Calculated properties

At the r2SCAN meta-GGA level, a carbon–germanium defect pair (CAl–GeAl) in α-Al2O3 (space group R-3c) (in the q = +2 charge state) shows a Bader charge of O (mean over 2 atoms 4.3 Å from the defect's centre) of -1.68 e.